Calculated properties

Q: What does r²SCAN give for Ta4Nb4Mo3 (C2/m)?
A: The average QTAIM atomic volume of Ta is 17.5 Å3, the average QTAIM atomic volume of Nb is 16.1 Å3 and the average QTAIM atomic volume of Mo is 18.5 Å3.